Computed values

formula & symmetry & case & theory & remark & result \\
\hline
4H-SiC & P6₃mc, No. 186 & Al_Si–Mg_Si center, 4H polytype, charge 0, spin 3/2, on the hexagonal site of Si and the quasi-cubic site of Si, about Cs symmetry, nucleus: C with 2 Si at 1.83 Å, 1 Al at 1.96 Å and 1 Mg at 2.10 Å, with the most spin & DD-PBE0 on HSE06 geometries & - & isotropic ¹³C hyperfine coupling a 10.1 MHz; axial ¹³C hyperfine coupling b (A∥ = a + 2b) 15.2 MHz; net spin on the atom (in its Voronoi cell) 0.523 electrons \\
a 6-layer stack of WS2 in AbA CaC BcB CaC AbA BcB stacking & - & sites lettered from the bottom, anions in capitals & DFT-LDA & not checked against measurements & spacing between the facing atomic planes of layers 1 and 2 (from the bottom) 2.934 Å; spacing between the facing atomic planes of layers 2 and 3 (from the bottom) 2.943 Å; spacing between the facing atomic planes of layers 3 and 4 (from the bottom) 2.944 Å; spacing between the facing atomic planes of layers 4 and 5 (from the bottom) 2.941 Å; spacing between the facing atomic planes of layers 5 and 6 (from the bottom) 2.934 Å \\
O vacancy with 2 N in place of 2 O beside it near the interface of orthorhombic Hf0.5Zr0.5O2(100) on amorphous SiO2 & - & 0.3 Å into the orthorhombic Hf0.5Zr0.5O2 from interface 1 & r2SCAN meta-GGA & one site in one model; a metastable level in HSE06; a nearby site is lower; a lower state of another sort isn't counted; includes a wider rearrangement of the stack; the same calculation in HSE06 missed its lab check & transition level above valence band of orthorhombic Hf0.5Zr0.5O2 (+4/+3) 0.06 eV \\
α-cristobalite SiO₂(101) surface with 4.9 single silanol groups per nm² & - & gain peak (mostly the O-H stretch of hydrogen-bonded OH bonded to Mo) in the infrared difference spectrum (after less before, reacting groups only, field normal to the surface, 20 cm-1 line width) of the step O-MoCl3(OH)* + H2O → O-MoCl2(OH)2* + HCl (earlier: MoCl5 binds at O-H and loses Cl as HCl, then H2O replaces the grafted group's Cl with OH, releasing HCl), 1.6 nm² cell & r2SCAN+rVV10 & not checked against measurements; the product may have lower forms & infrared intensity gained (per cell, as that of one line of the same height) 120 km/mol \\
β-Si₃N₄(0001) with 6.0 NH₂/nm² and 6.0 NH/nm² & - & loss peak (mostly the scissor of NH2 bonded to Si) in the infrared difference spectrum (after less before, reacting groups only, field normal to the surface, 20 cm-1 line width) of the step N-H* + HfBr4 → N-HfBr3* + HBr, 1.5 nm² cell & r2SCAN+rVV10 & such values missed their lab check in r2SCAN+rVV10; the product may have lower forms & harmonic wavenumber 1537 cm-1 \\
baddeleyite-type HfO₂ & - & Nb_Hf–Zr_Hf center, charge 0, spin 1/2, about C1 symmetry, nucleus: Hf with 7 O at 2.04 to 2.26 Å, 3.29 Å from the atom with the most spin & r2SCAN on HSE06 geometries & - & net spin on the atom (in its Voronoi cell) 0.001 electrons \\
AlN & - & Si_Al–V_Al center, charge +1, spin 3/2, about C1 symmetry, nucleus: Al with 4 N at 1.87 to 1.92 Å, 5.05 Å from the atom with the most spin & PBEsol on HSE06 geometries & the ground state is unsure; the isotropic part lacks core polarization & isotropic ²⁷Al hyperfine coupling a -8.66 MHz; axial ²⁷Al hyperfine coupling b (A∥ = a + 2b) 0.36 MHz \\
reaction Mo((CH3)3CN)2Cl2* → Mo((CH3)3CN)2Cl* + Cl* on Mo(110) precovered with 5.7 CH3 per nm² & - & 1.75 nm² cell & RPBE//rev-vdW-DF2 & the saddle has no imaginary mode on a rigid slab & energy of the transition state relative to the gas-phase reactant 1.69 eV \\
amorphous multicomponent oxide with In, Ga and Zn cations in a mole ratio of 2:1:3 & - & O atom (neighbours Zn at 2.00 Å (which has 4 O), Zn at 2.02 Å (4 O), Zn at 2.07 Å (4 O), In at 2.12 Å (4 O); 2.32 Å from the defect) at an O vacancy (charge +2; the missing O was bonded to 2 In and 1 Zn; nearest metals Zn at 2.1 Å, In at 2.4 Å, In at 2.8 Å, Zn at 3.1 Å and Zn at 3.1 Å), 1 eV broadening, energy scale calibrated to ZnO's measured peak & r2SCAN with half a core hole & such values missed their lab check; a learned potential made the glass; includes a lasting rearrangement of the glass & onset of the O K-edge absorption (where the cross-section reaches 0.25 Mb) 531.67 eV; centroid of the O K-edge absorption (over 528 to 548 eV) 538.29 eV; peak energy of the O K-edge absorption (1st of 2 peaks) 535.0 eV; peak energy of the O K-edge absorption (2nd of 2 peaks) 537.2 eV \\
PtF₆(ads) → PtF₅(ads) + F(ads) on Si-terminated PtSi(011), axes b < a < c, at an Si precoverage of 15.8 nm⁻² & - & 1.58 nm² cell & optB88-vdW//rev-vdW-DF2 & the same calculation in rev-vdW-DF2 missed its lab check on clean surfaces' barriers; the surface itself rearranges; the layer rearranges into a lower form than its reference; the search may have missed a lower arrangement of the layer; no saddle, as the path falls straight to the products; a reactant or product has no intact minimum; further bonds break past the saddle & energy of the proposed path's top relative to the gas-phase reactant -7.70 eV \\
gaseous cyclohexene & - & - & G0W0@ωB97X-D3(BJ)//ωB97X-D3(BJ) & not checked against measurements & binding energy of occupied level 13 (counted from the highest, with levels of like energy grouped) 20.3 eV; binding energy of occupied level 14 (counted from the highest, with levels of like energy grouped) 23.6 eV; binding energy of occupied level 15 (counted from the highest, with levels of like energy grouped) 26.1 eV \\
bare Ni(111) & - & ordered monolayer of the sulfonic acid C6H6O3S (R-SO3H → RSO3* + ½ H2, R = phenyl), 4.81 molecules per nm², 2 per cell & rev-vdW-DF2 & not checked against measurements; uncertain by about 0.2 μB & change in the ferromagnetic slab's spin moment on coating 0.3 μB per molecule \\